DFT results

Calculations on NaSbTe$_2$ (space group C2/c) with DFT (PBEsol) (remark: without LO-TO splitting) yield a highest-frequency Γ mode without LO–TO splitting of 181 1/cm.

Calculations on Zn$_2$TiO$_4$ (space group P4$_3$22) with DFT (PBEsol) (remark: doubtful) yield a hole effective mass (harmonic mean over directions) of 1.655 m₀.

With MACE-MPA-0 (machine-learned potential), we obtain for CoGaGe (space group P4/nmm) an E$_{form}$ of -0.22 eV per atom.

With DFT-LDA, we obtain for Co$_2$HfZr$_2$S$_8$ (space group C2/m) a volume of 17.3 Å³/atom.

With PET-OMat-S (machine-learned potential), we obtain for Ru2O3 (space group Cmcm) a volume of 10.4 Å³/atom.

Calculations on Al$_2$PAs (space group Pmn2$_1$) (-2.4% uniaxial strain along [010]) with mBJ yield a hole effective mass (harmonic mean over directions) of 0.446 m₀.

Calculations on Ag$_2$Sn$_3$PbAs$_6$ (space group P1) with HISS yield a volume of 27.7 Å³/atom.

Calculations on HfNb$_5$WN$_7$ (space group I4mm) with OFR2 yield a density of states N(E) averaged over approximately E$_F$ ± 0.4 eV of 0.382 states/eV per atom.

Calculations on Na$_8$SF$_6$ (space group R-3) with DFT (PBEsol) yield an E$_{form}$ of -2.26 eV per atom.

Calculations on ReIr$_3$ (space group P6$_3$/mmc) with LDA (VWN) (remark: doubtful) yield a density of states N(E) averaged over approximately E$_F$ ± 0.2 eV of 0.782 states/eV per atom.

With DFT (PBEsol), we obtain for RbTlSc2Te4 (space group P-6m2) (remark: without LO-TO splitting) a highest-frequency Γ mode without LO–TO splitting of 246 1/cm.

Calculations on MnRu$_2$Zn (space group R-3m) with r2SCAN meta-GGA yield a magnetic moment per atom of 0.00 μ_B/atom.

Calculations on ZrCu$_3$S$_4$ (space group P-43m) with PET-OMat-S (machine-learned potential) yield a softest optical mode frequency at q = 0 (negative if unstable) of 71.86 1/cm.

With r2SCAN meta-GGA, we obtain for SrCoHgGa2 (space group P4/mmm) a reflectivity R(λ = 589 nm) of 54.50 %, an index of refraction at 589 nm of 4.404, an imaginary refractive index (589 nm) of 3.084, an index of refraction at 193 nm of 1.008 and an imaginary refractive index (193 nm) of 1.817.

With vdW-DF2, we obtain for Sn$_3$Te$_4$ (space group C2/m) (remark: doubtful: it relaxed to a cell whose proportions differ from the given one's by over 8%) a volume of 38.2 Å³/atom.

With r2SCAN meta-GGA, we obtain for SnCd4S2Te3 (space group I4mm) an E$_{form}$ of -0.43 eV per atom.